Calculated properties

Cu3 In2 (R3̄m, no. 166); DFT (r2SCAN); average volume per atom 17.0 Å^3/atom
Al2 Ni5 Zn1 (Cmmm, no. 65); WC; electronic density of states near the Fermi level (within about 0.2 eV) 0.296 states/eV per atom